{"formula": "isolated slab with 6 metal-atom layers built from bulk ferroelectric Pca21 HfO2 in the (011) orientation", "case": "polar axis: c, supercell: 1×2, negative-to-positive face transfer: 1 O²⁻ per 74 Å²", "xc": "r²SCAN+rVV10", "remark": "not checked against measurements", "change from the bulk in the spacing between cation layers 1 and 2 (counted from the polarization's positive face) [%]": -17.1, "change from the bulk in the spacing between cation layers 2 and 3 (counted from the polarization's positive face) [%]": 7.2, "change from the bulk in the spacing between cation layers 3 and 4 (counted from the polarization's positive face) [%]": -3.1, "change from the bulk in the spacing between cation layers 4 and 5 (counted from the polarization's positive face) [%]": 5.0, "change from the bulk in the spacing between cation layers 5 and 6 (counted from the polarization's positive face) [%]": -10.5}
{"formula": "a free-standing (101) film of 5 cation layers cut from tetragonal (P42/nmc) ZrO2", "case": "indexed on a 3.6 × 3.6 × 5.2 Å cell, bare", "xc": "r²SCAN+rVV10", "remark": "this method missed its lab check", "change from the bulk in the spacing between cation layers 1 and 2 (counted from the surface, mean of both faces) [%]": -1.8, "change from the bulk in the spacing between cation layers 2 and 3 (counted from the surface, mean of both faces) [%]": -0.3}
{"formula": "isolated slab with 8 metal-atom layers built from bulk ferroelectric Pca21 Hf0.5Zr0.5O2 in the (011) orientation", "case": "bulk polarization along c, layer-by-layer Hf/Zr ordering, no adsorbates, face labels follow the as-cut polarization", "xc": "r²SCAN+rVV10", "remark": "this method missed its lab check; the film left that phase as it relaxed, and what it became depends on the search", "change from the bulk in the spacing between cation layers 1 and 2 (counted from the polarization's positive face) [%]": -36.4, "change from the bulk in the spacing between cation layers 2 and 3 (counted from the polarization's positive face) [%]": 39.7, "change from the bulk in the spacing between cation layers 3 and 4 (counted from the polarization's positive face) [%]": -28.5, "change from the bulk in the spacing between cation layers 4 and 5 (counted from the polarization's positive face) [%]": 34.5, "change from the bulk in the spacing between cation layers 5 and 6 (counted from the polarization's positive face) [%]": -28.5, "change from the bulk in the spacing between cation layers 6 and 7 (counted from the polarization's positive face) [%]": 39.6}